Computed values

Task: estimate the r2SCAN meta-GGA result for an O atom (bonded to 2 In and 2 Ga; 2.67 Å from the defect) at an O vacancy holding two H (charge +2; as one H on metal and a hydroxyl; the missing O was bonded to 2 In and 2 Ga; nearest metals Ga at 1.8 Å, In at 2.0 Å, Ga at 2.4 Å, In at 2.6 Å and In at 3.7 Å) in a-InGaZnO4 (cooling rate 270 K/ps) (remark: not checked against measurements; a learned potential made the glass; without the cell's charged background, about 0.2 eV higher per unit of positive charge; with the core hole its sign may differ).
Answer: initial-state O 1s binding-energy shift (relative to its element's mean in the defect-free film) 0.70 eV and initial-state O 1s binding-energy shift (relative to the same atom without the defect) 0.41 eV